Simulation summary

Within PBEsol, MnPt7 (Fm-3m) (remark: not the ground state; without LO-TO splitting) is found to have a maximum zone-center phonon frequency (no LO-TO splitting) of 207 cm^-1.

Within HSE06, CsZn4BiAs2 (P4/mmm) (remark: without LO-TO splitting) is found to have a maximum zone-center phonon frequency (no LO-TO splitting) of 217 cm^-1.

Within r2SCAN, Al4NP2Bi (P-4m2) (remark: without LO-TO splitting) is found to have a maximum zone-center phonon frequency (no LO-TO splitting) of 491 cm^-1.

Pd2S2IBr3 (Pm) was studied in r²SCAN+rVV10 (remark: without LO-TO splitting), where its maximum zone-center phonon frequency (no LO-TO splitting) equals 341 cm^-1.

CsHSe3 (P2_1) was studied in r2SCAN (remark: without LO-TO splitting), where its maximum zone-center phonon frequency (no LO-TO splitting) equals 1654 cm^-1.

Within optB88-vdW, GeSSe (P-3m1) (remark: without LO-TO splitting) is found to have a maximum zone-center phonon frequency (no LO-TO splitting) of 341 cm^-1.

Within r2SCAN, Ag2CuSbTe4 (I-42m) (uniaxial [100] strain of +2%) (remark: without LO-TO splitting) is found to have a maximum zone-center phonon frequency (no LO-TO splitting) of 168 cm^-1.

SrMgAsH (P3m1) was studied in LDA (remark: doubtful: it relaxed to a cell whose proportions differ from the given one's by over 8%; without LO-TO splitting), where its maximum zone-center phonon frequency (no LO-TO splitting) equals 813 cm^-1.

Within LDA, TiAu2Sn (P4/mmm) (remark: without LO-TO splitting) is found to have a maximum zone-center phonon frequency (no LO-TO splitting) of 234 cm^-1.

NbCo2 (Immm) was studied in PBEsol (remark: without LO-TO splitting), where its maximum zone-center phonon frequency (no LO-TO splitting) equals 237 cm^-1.

Within SevenNet-l3i5 (machine-learned potential), W6MoRh (Cmmm) (remark: without LO-TO splitting) is found to have a maximum zone-center phonon frequency (no LO-TO splitting) of 215 cm^-1.

Sr2HfSe4 (I4/mmm) (keeping the Ba2HfSe4 lattice) was studied in r2SCAN (remark: without LO-TO splitting), where its maximum zone-center phonon frequency (no LO-TO splitting) equals 234 cm^-1.